When black dioptase (CuSiO3) (R-3) (at 300 K) is calculated with r2SCAN, the cubic anharmonic force as a percentage of the harmonic force at classical thermal displacements is 14, the 4ph percentage of the scattering rate of heat-carrying modes is 16 and the percent of lattice heat conduction due to interband phonon tunneling is 7.
When CuZnSnO₄ (copper zinc tin oxide) (Imma) (for T = 600 K) is calculated with r2SCAN, the cubic anharmonic force as a percentage of the harmonic force at classical thermal displacements is 25, the 4ph percentage of the scattering rate of heat-carrying modes is 10 and the percent of lattice heat conduction due to interband phonon tunneling is 6.
We ran r2SCAN+U on spinel CoFe₂O₄ (for T = 300 K) and found that its cubic anharmonic force as a percentage of the harmonic force at classical thermal displacements is 17, its 4ph percentage of the scattering rate of heat-carrying modes is 4 and its percent of lattice heat conduction due to interband phonon tunneling is 3.
We ran r2SCAN on ZnPdGaO₄ (zinc palladium gallium oxide) (C2/m) (for T = 600 K) and found that its cubic anharmonic force as a percentage of the harmonic force at classical thermal displacements is 24, its 4ph percentage of the scattering rate of heat-carrying modes is 8 and its percent of lattice heat conduction due to interband phonon tunneling is 17.